Computed values

r²SCAN gives Fe6Ga2B in No. 123 a volume per atom of 12 Å³/atom.
r²SCAN predicts that Ca6GaN5 in No. 193 has a volume per atom of 17 Å³/atom.